Computed values

Q: What does r2SCAN+rVV10 give for C10H8I2N2Pd (space group #15)?
A: The m*_h,∥c is 1.4 m_e.

Q: What does r2SCAN+rVV10 give for KCaAsCl6 (space group #149)?
A: The valence-band hole effective mass within the ab plane is 16 m_e and the m*_h,∥c is 5.3 m_e.

Q: What does r2SCAN+rVV10 give for Hg2AsCl2 (space group #12)?
A: The effective mass of holes at 7° to the a-axis is 0.67 m_e, the effective mass of holes in the b direction is 1.2 m_e and the m* of holes at 7° from the normal to (001) is 4.8 m_e.

Task: estimate the r2SCAN result for layered antiperovskite Li7O2Br3 (space group #139).
Answer: valence-band hole effective mass within the ab plane 1.9 m_e and m*_h,∥c 5.1 m_e

Q: What does r2SCAN+rVV10 give for CsRb3K2As2 (space group P3m1)?
A: The valence-band hole effective mass within the ab plane is 2.4 m_e and the m*_h,∥c is 3.1 m_e.

Q: What does r2SCAN give for Cs2RbMg3H9 (space group #166)?
A: The valence-band hole effective mass within the ab plane is 1.7 m_e and the m*_h,∥c is 0.88 m_e.

Q: What does r2SCAN give for SmMoO4Br (space group #2)?
A: The a-axis hole mass m_h,a is 0.46 m_e.

Task: estimate the r2SCAN result for FrTa(PO4)2 (space group #12).
Answer: effective mass of holes in the b direction 2.3 m_e, m* of holes at 5° from the normal to (001) 8.3 m_e and effective mass of holes at 5° to the a-axis 17 m_e

Task: estimate the r2SCAN+U+rVV10 result for PbMnGe2Cl8 (space group #2).
Answer: m_h* (6° from b) 2.2 m_e, hole eff. mass (6° from bc-plane normal) 6.6 m_e and m* of holes at 2° from the normal to (001) 36 m_e

Q: What does r2SCAN+rVV10 give for Ca6S5 (space group #12)?
A: The m*_h (∥ [101]) is 1.9 m_e, the m*_h (∥ [10−1]) is 8.9 m_e and the effective mass of holes in the b direction is 10 m_e.

Q: What does r2SCAN+rVV10 give for C12H26Br2CaN6O8 (space group #2)?
A: The a-axis hole mass m_h,a is 2.5 m_e.

Q: What does r2SCAN+U give for apatite-type Ba5Mn3O12F?
A: The valence-band hole effective mass within the ab plane is 19 m_e and the m*_h,∥c is 4.7 m_e.

Task: estimate the r2SCAN+rVV10 result for TlCaSbI6 (space group #149).
Answer: valence-band hole effective mass within the ab plane 1.0 m_e and m*_h,∥c 1.9 m_e

Q: What does r2SCAN+U give for usovite-type Ba2CaCuFe2F14?
A: The effective mass of holes in the b direction is 18 m_e.

Task: estimate the r2SCAN+U result for SrMn3O(PO4)3 (space group P21/m).
Answer: effective mass of holes in the b direction 2.4 m_e and a-axis hole mass m_h,a 7.6 m_e

Task: estimate the r2SCAN+rVV10 result for Sn2SeS3 (space group Pmn21).
Answer: a-axis hole mass m_h,a 0.26 m_e, m*_h,∥c 2.3 m_e and effective mass of holes in the b direction 14 m_e

Q: What does r2SCAN give for GdSc(BO3)2 (space group #148)?
A: The valence-band hole effective mass within the ab plane is 1.4 m_e and the m*_h,∥c is 2.4 m_e.

Task: estimate the r2SCAN+U+rVV10 result for MnPO3F·2H2O (space group #2).
Answer: hole eff. mass (6° from [01−1]) 4.5 m_e and effective mass of holes at 6° to the a-axis 24 m_e

Q: What does r2SCAN+rVV10 give for FrRuCl6 (space group #166)?
A: The valence-band hole effective mass within the ab plane is 2.7 m_e and the m*_h,∥c is 2.0 m_e.

Task: estimate the r2SCAN result for SrAlH5 (space group #57).
Answer: m*_h,∥c 0.47 m_e, effective mass of holes in the b direction 0.57 m_e and a-axis hole mass m_h,a 1.3 m_e

Task: estimate the r2SCAN+U result for Al19CrO30 (space group #1).
Answer: hole eff. mass (2° from bc-plane normal) 8.7 m_e and effective mass of holes in the b direction 19 m_e

Q: What does r2SCAN+rVV10 give for C35H24Cu2N2O14 (space group #2)?
A: The a-axis hole mass m_h,a is 1.1 m_e.

Task: estimate the r2SCAN result for BaAg3F6 (space group #65).
Answer: a-axis hole mass m_h,a 2.2 m_e, effective mass of holes in the b direction 23 m_e and m*_h,∥c 27 m_e

Task: estimate the r2SCAN+rVV10 result for Pt(NH3)2(NO2)2 (space group #12).
Answer: out-of-plane hole effective mass (⊥ ab) 1.6 m_e, a-axis hole mass m_h,a 5.4 m_e and effective mass of holes in the b direction 13 m_e

Q: What does r2SCAN give for Nb2Si2O8(SO4) (space group #9)?
A: The m*_h,∥c is 2.0 m_e and the effective mass of holes in the b direction is 5.2 m_e.

Task: estimate the r2SCAN result for NaBi2ScO6 (space group #146).
Answer: valence-band hole effective mass within the ab plane 6.7 m_e and m*_h,∥c 0.72 m_e

Q: What does r2SCAN give for CsB7O10(OH)2 (space group #15)?
A: The m* of holes at 14° from the normal to (001) is 8.3 m_e, the effective mass of holes in the b direction is 14 m_e and the effective mass of holes at 14° to the a-axis is 24 m_e.

Task: estimate the r2SCAN+rVV10 result for SrAu2SnS4 (space group #23).
Answer: m*_h,∥c 0.37 m_e, effective mass of holes in the b direction 0.58 m_e and a-axis hole mass m_h,a 1.8 m_e

Q: What does r2SCAN+rVV10 give for C18H42B20 (space group #2)?
A: The m*_h (∥ [011]) is 1.2 m_e.

Q: What does r2SCAN+rVV10 give for Rb4SnGeSe6 (space group P1)?
A: The effective mass of holes at 9° to the a-axis is 1.4 m_e, the hole eff. mass (12° from [01−1]) is 6.0 m_e and the hole eff. mass (17° from [1−1−1]) is 27 m_e.

Q: What does r2SCAN+rVV10 give for Tl2CN2 (space group P-1)?
A: The hole eff. mass (18° from [1−10]) is 0.44 m_e, the hole eff. mass (11° from [11−1]) is 0.79 m_e and the hole eff. mass (24° from [111]) is 1.6 m_e.

Q: What does r2SCAN+U give for CoFe3Cr2(PO4)6 (space group #146)?
A: The valence-band hole effective mass within the ab plane is 7.1 m_e and the m*_h,∥c is 7.7 m_e.